Relaxed structures from a DFT study of Al on Se's site in free-standing monolayer InSe

They can include metastable forms and reference structures, such as a clean host or a free molecule. Learned potentials proposed many of the starting structures, and made any amorphous part.

A slab (AlIn128Se127, charge -1), relaxed in r2SCAN+rVV10:
256
Lattice="32.0571 0 0 -16.0285 27.7622 0 0 0 21" pbc="T T F"
Se 4.022 2.289 7.731
Se 8.037 2.305 7.735
Se 12.027 2.308 7.72
Se 16.029 2.309 7.709
Se 20.03 2.308 7.72
Se 24.02 2.305 7.736
Se 28.034 2.288 7.731
Se -1.989 5.81 7.731
Se 1.989 5.81 7.731
Se 10.013 5.782 7.718
Se 14.023 5.782 7.708
Se 18.033 5.782 7.708
Se 22.044 5.782 7.719
Se -4.012 9.278 7.736
Se 4.012 9.278 7.735
Se 8.011 9.251 7.718
Se 12.02 9.253 7.705
Se 16.029 9.254 7.699
Se 20.037 9.254 7.705
Se 24.046 9.251 7.718
Se -6.009 12.732 7.72
Se -1.998 12.719 7.738
Se 1.998 12.719 7.738
Se 6.009 12.732 7.72
Se 10.016 12.724 7.708
Se 14.025 12.724 7.699
Se 18.032 12.724 7.699
Se 22.041 12.724 7.708
Se -8.01 16.197 7.709
Se -4.004 16.194 7.725
Se 0 16.193 7.729
Se 4.004 16.194 7.725
Se 8.01 16.197 7.709
Se 12.021 16.196 7.708
Se 16.029 16.196 7.705
Se 20.037 16.197 7.708
Se -10.01 19.662 7.72
Se -6.01 19.668 7.725
Se -2.003 19.665 7.724
Se 2.003 19.665 7.724
Se 6.01 19.668 7.725
Se 10.01 19.662 7.719
Se 14.026 19.67 7.718
Se 18.031 19.67 7.718
Se -12.003 23.119 7.735
Se -8.016 23.143 7.738
Se -4.009 23.136 7.729
Se 0 23.135 7.724
Se 4.009 23.136 7.729
Se 8.016 23.142 7.738
Se 12.003 23.119 7.735
Se -13.996 26.605 7.731
Se -6.018 26.603 7.738
Se -2.006 26.603 7.725
Se 2.006 26.603 7.725
Se 6.018 26.603 7.738
Se 13.995 26.605 7.73
Se 5.987 5.77 7.797
Se 26.07 5.77 7.797
Se 0 9.209 7.84
Se 16.028 23.162 7.797
Se -10.057 26.628 7.84
Se 10.057 26.628 7.84
In 8.019 0.007 9.04
In 12.017 -0.002 9.003
In 16.029 0 8.994
In 20.04 -0.001 9.003
In 24.038 0.006 9.04
In 6.016 3.419 9.028
In 26.041 3.419 9.029
In 10.028 3.471 9.003
In 14.029 3.469 8.986
In 18.028 3.468 8.987
In 22.029 3.471 9.004
In 8.012 6.939 9.007
In 12.018 6.94 8.985
In 16.028 6.941 8.978
In 20.039 6.94 8.983
In 24.045 6.939 9.007
In -3.966 6.971 9.029
In 3.966 6.971 9.028
In -6.017 10.419 9.004
In -2.012 10.412 9.04
In 2.012 10.412 9.04
In 6.017 10.419 9.003
In 10.015 10.408 8.984
In 14.024 10.41 8.975
In 18.032 10.41 8.975
In 22.042 10.408 8.985
In -8.015 13.885 8.986
In -4.003 13.878 9.003
In 0 13.879 9.013
In 4.003 13.878 9.003
In 8.015 13.885 8.986
In 12.021 13.881 8.978
In 16.029 13.881 8.975
In 20.036 13.881 8.978
In -10.014 17.349 8.986
In 10.015 17.349 8.986
In -6.011 17.351 8.994
In -2.003 17.352 9.001
In 2.003 17.352 9.001
In 6.011 17.351 8.994
In 14.026 17.355 8.983
In 18.031 17.355 8.983
In -12.017 20.812 9.003
In -8.015 20.826 9.003
In -4.007 20.822 9.001
In 0 20.822 9
In 4.007 20.822 9.001
In 8.015 20.826 9.003
In 12.017 20.812 9.003
In 16.028 20.824 9.007
In -13.978 24.313 9.028
In -10.021 24.284 9.04
In -6.012 24.293 9.013
In -2.004 24.291 9.001
In 2.004 24.291 9.001
In 6.012 24.293 9.013
In 10.021 24.285 9.04
In 13.978 24.313 9.028
In 3.935 0.042 9.106
In 28.121 0.041 9.106
In 0 6.858 9.106
Se -0.001 2.314 9.208
In 2.439 3.722 9.358
In 29.616 3.722 9.358
In 16.028 27.258 9.358
Al 0 2.313 11.713
In 8.035 0.01 11.821
In 12.026 -0.001 11.789
In 16.028 0.001 11.779
In 20.031 -0.002 11.79
In 24.022 0.01 11.821
In 6.05 3.441 11.821
In 26.008 3.441 11.821
In 10.05 3.473 11.787
In 14.036 3.471 11.77
In 18.021 3.471 11.77
In 22.007 3.473 11.787
In 8.029 6.949 11.787
In 12.025 6.944 11.769
In 16.029 6.943 11.762
In 20.032 6.944 11.768
In 24.028 6.949 11.788
In -4.001 6.989 11.821
In 4.001 6.989 11.821
In -2.022 10.424 11.822
In 2.023 10.424 11.821
In 6.029 10.437 11.787
In 10.023 10.413 11.769
In 14.027 10.412 11.759
In 18.03 10.412 11.759
In 22.034 10.413 11.77
In 26.028 10.437 11.787
In -8.021 13.89 11.77
In -4.008 13.886 11.789
In 0 13.887 11.798
In 4.008 13.886 11.789
In 8.021 13.89 11.77
In 12.024 13.88 11.762
In 16.029 13.879 11.76
In 20.033 13.88 11.762
In -10.013 17.341 11.77
In 10.013 17.341 11.77
In 14.026 17.346 11.768
In 18.031 17.346 11.768
In -6.012 17.351 11.779
In -2.003 17.354 11.786
In 2.003 17.354 11.786
In 6.012 17.351 11.779
In -8.011 20.819 11.789
In -4.004 20.821 11.785
In 0 20.822 11.785
In 4.004 20.821 11.785
In 8.011 20.818 11.789
In 12.008 20.792 11.787
In 16.028 20.804 11.788
In 20.049 20.792 11.787
In -13.98 24.273 11.821
In -10.016 24.269 11.821
In -6.006 24.289 11.798
In -2.001 24.29 11.786
In 2.001 24.29 11.785
In 6.006 24.289 11.798
In 10.016 24.268 11.821
In 13.98 24.273 11.82
In 3.952 0.032 11.918
In 28.105 0.032 11.919
In 0 6.877 11.919
In 2.206 3.588 12.187
In 29.85 3.587 12.188
In 16.028 27.528 12.187
Se 6.028 5.794 13.045
Se 14.031 5.788 13.042
Se 18.026 5.788 13.042
Se 26.029 5.794 13.045
Se 12.031 9.26 13.042
Se 16.028 9.257 13.037
Se 20.026 9.259 13.042
Se 10.025 12.728 13.042
Se 14.028 12.723 13.037
Se 18.029 12.723 13.037
Se 22.032 12.728 13.042
Se 12.022 16.187 13.042
Se 16.028 16.184 13.041
Se 20.035 16.187 13.042
Se 16.029 23.116 13.045
Se 8.095 2.319 13.098
Se 12.053 2.314 13.06
Se 16.028 2.314 13.055
Se 20.004 2.314 13.061
Se 23.962 2.318 13.098
Se 10.038 5.792 13.06
Se 22.018 5.792 13.06
Se -4.052 9.321 13.098
Se 0 9.284 13.069
Se 4.052 9.321 13.098
Se 8.032 9.268 13.06
Se 24.025 9.268 13.06
Se -6.027 12.752 13.061
Se -2.007 12.752 13.081
Se 2.007 12.752 13.081
Se 6.027 12.752 13.06
Se -8.015 16.194 13.055
Se -4.009 16.203 13.059
Se 0 16.207 13.065
Se 4.009 16.203 13.059
Se 8.015 16.194 13.054
Se -10.002 19.637 13.06
Se 10.002 19.637 13.06
Se 14.022 19.643 13.059
Se 18.035 19.643 13.059
Se -6.004 19.659 13.059
Se -2.001 19.666 13.062
Se 2.001 19.666 13.062
Se 6.004 19.659 13.059
Se -11.986 23.063 13.097
Se -7.992 23.118 13.081
Se -3.996 23.129 13.065
Se 0 23.133 13.062
Se 3.996 23.129 13.065
Se 7.992 23.118 13.081
Se 11.986 23.063 13.097
Se -9.992 26.591 13.069
Se -5.985 26.595 13.081
Se -1.996 26.603 13.059
Se 1.995 26.602 13.059
Se 5.985 26.594 13.081
Se 9.992 26.59 13.068
Se 4.219 2.28 13.3
Se 27.838 2.28 13.301
Se -2.081 5.984 13.3
Se 2.081 5.984 13.3
Se -13.89 26.439 13.299
Se 13.89 26.438 13.3
